Computed values

| Compound | Symmetry | Case | Theory | Remark | ε$_{s}$ |
|---|---|---|---|---|---|
| Li$_{2}$TiN$_{2}$ | P$\bar{3}$m1 | +2.4% axial strain along [1$\bar{1}$00] at fixed cross-section | LDA+U | - | 55.2 |
| Al4SiGe3P4 | Cm | -2% biaxial strain in the (001) plane | DFT-r2SCAN | doubtful | 11.0 |
| ordered Rb$_{0.5}$K$_{0.5}$SbS$_{2}$ | C2 | - | DFT-PBEsol | - | 14.7 |
| rhombohedral RbK₂Cu₃As₂ | R3̄m, #166 | - | r²SCAN+D4 | - | 10.5 |
| ordered Cs$_{0.5}$Rb$_{0.5}$LiZnS$_{2}$ | C2 | - | DFT-PBEsol | - | 9.8 |
| Ba3As2P4N8O6 | P-1 | +2.4% uniaxial strain along [001], other dimensions held | DFT-r2SCAN | - | 12.1 |
| Rb2PBr5 | I4mm | - | DFT-PBEsol | - | 8.8 |
| PbZn$_{4}$Te$_{2}$Se$_{3}$ | Cm | - | DFT-r2SCAN | - | 11.6 |
| ordered NaBeAs$_{0.5}$P$_{0.5}$ | C2/m | - | DFT-r2SCAN | - | 10.6 |
| Sr$_{4}$Sb$_{2}$O | I4mm | (001) biaxial strain, ε$_{∥}$ = +2.4%, ε$_{⊥}$ = 0 | DFT-PBEsol | doubtful | 27.3 |
| Na$_{2}$HOBr | P2$_{1}$/m | - | DFT-r2SCAN | - | 6.5 |
| Mg$_{2}$ScTaO$_{6}$ | R3 | - | DFT-r2SCAN | - | 17.9 |
| SrO2 | Cmcm | -2% uniaxial strain along [100] | GAM | - | 7.2 |
| Li$_{3}$Lu$_{2}$ScTe$_{6}$ | P$\bar{3}$1m | - | r²SCAN+D3(BJ)-ATM | - | 18.5 |
| CsAcTeSe | R3m | uniaxial strain ∥ [11$\bar{2}$0]: -1% | DFT-PBEsol | - | 12.0 |
| GaAsSSe$_{3}$ | P1 | - | DFT-PBEsol | doubtful | 17.8 |